Simulation summary

- adsorbed CH3CH2CH2 on W(110): RPBE//rev-vdW-DF2 (remark: the same calculation in rev-vdW-DF2 missed its lab check) formation energy w.r.t. CH4(g) + H2(g) 2.06 eV
- gas-phase ion-pair formation e⁻ + Rh(Me-amd)(C2H4)2 → Rh(Me-amd)(C2H4)⁻ + C2H4⁺ + e⁻, Me-amd: N,N'-dimethylacetamidinato: ωB97M-V//ωB97X-D3(BJ) (remark: not checked against measurements) E_th (thermochemical, 0 K) 10.95 eV
- gas-phase ion-pair formation e⁻ + B(CH2tBu)Cl2 → BCl2⁻ + CH2tBu⁺ (rearranged) + e⁻: ωB97M-V//ωB97X-D3(BJ) (remark: not checked against measurements) E_th (thermochemical, 0 K) 9.43 eV
- Sn_5 cluster on the clean distorted cubic TaN(100) surface, lowest form found, unreacted with the surface: DFT (PBEsol) (remark: the same calculation in r2SCAN+rVV10 missed its lab check; a soft, vacancy-free slab, unlike the real crystal) cluster binding energy per atom vs. separated adatoms on the surface (positive = bound) 0.03 eV, detachment energy of one atom to an isolated adatom 0.02 eV, energy required to break up into separate 3- and 2-atom clusters on the surface 0.00 eV
- bare Cu(111) slab, reaction HfCp(NMe2)3 → Hf(C5H5)(NMe2)2* + NMe2* (HfCp(NMe2)3 = (cyclopentadienyl)tris(dimethylamido)hafnium) at a full inhibitor layer of butyl(dimethylamino)dimethylsilane (bound by SiMe2(nBu)(NMe2) → SiC8H20N* + ½ H2; 1.3 per nm²), less one molecule per cell,, 1.48 nm² cell, gas at 10 Pa: transition-state theory on rev-vdW-DF2//r²SCAN+rVV10 (remark: not checked against measurements; the inhibitors move aside, over an unknown barrier; the product can fall back, so it assumes a further step that takes 1 s; with estimated vibrations) log10 of the net turnover frequency in s⁻¹ at 150 °C, neglecting competing reactions -8.2, log10 of the net turnover frequency in s⁻¹ at 250 °C, neglecting competing reactions -9.9, log10 of the net turnover frequency in s⁻¹ at 350 °C, neglecting competing reactions -11.1
- SnSr (Cmcm), r2SCAN structure, axes c < a < b: LAK + Boltzmann transport with a constant mean free path (remark: the same calculation in r2SCAN missed its lab check; the mean Hall coefficient's sign depends on the scattering that is assumed; so anisotropic that a polycrystal's value can lie far from the mean) ordinary Hall effect (OHE) coefficient in a weak a-axis magnetic field at 295 K (negative for electrons) -20.0 ×10⁻¹⁰ m³/C, 295 K ordinary Hall coeff. (low field, B along b, − for electrons, + for holes) 13.2 ×10⁻¹⁰ m³/C, low-field ordinary R_H (295 K, H ∥ c) -7.87 ×10⁻¹⁰ m³/C, 295 K ordinary Hall coeff. (low field, avg. over directions, − for electrons, + for holes) -4.91 ×10⁻¹⁰ m³/C
- (101)-oriented α-cristobalite SiO2 with a single-silanol surface concentration of 4.9 × 10¹⁴ cm⁻², Hf atom (in C12H29HfN3; bonded to 3 N, and to 2 O of the surface) of the adsorbed product of the step O-Hf(NEt2)3* + H → O-Hf(NEt2)2(NEtCHMe)* + H2 (earlier: Hf(NEt2)4 binds at O-H and loses NEt2 as HNEt2), coverage 0.61 per nm²: HSE06 ΔSCF on r²SCAN+rVV10 geometries (remark: not checked against measurements; the product may have lower forms; less sure for a transition metal in a compound) core-level Hf 4f7/2 binding-energy shift (relative to Hf bonded to 4 N in gaseous Hf(NEt2)4) 0.77 eV
- LaAu (Cmcm), r2SCAN structure, axes a < c < b: PBEsol + Boltzmann transport with a constant mean free path (remark: not checked against measurements) three-axis-averaged transverse orbital Δρ/ρ(0) at Bℓ = 100 T nm (ℓ the mean free path) 1.7 %, three-axis-averaged transverse orbital Δρ/ρ(0) at Bℓ = 1000 T nm (ℓ the mean free path) 45 %, longitudinal orbital MR (three-axis average, field × mean free path = 100 T nm) 0.83 %, longitudinal orbital MR (three-axis average, field × mean free path = 1000 T nm) 19 %